Calculated properties

In₂Ti₂O₇ in No. 227 / an optimally tuned hybrid (PBE-based, with a spin-orbit correction) / calculated Eg,dir − Eg,fund (OT hybrid functional) 0.20 eV
theta-tantalum(III) nitride in No. 187 / DFT-r2SCAN / heat of formation -1.33 eV per atom; vs lab value: TaN (hexagonal): formation enthalpy = -251 kJ/mol (298 K)
spinel zinc indate / DD-RSH-CAM with spin-orbit coupling / calculated energy gap 4.17 eV
hexagonal MnNiGe in P63/mmc / DFT-r2SCAN / rigidity modulus 67 GPa / elastic modulus (E) 173 GPa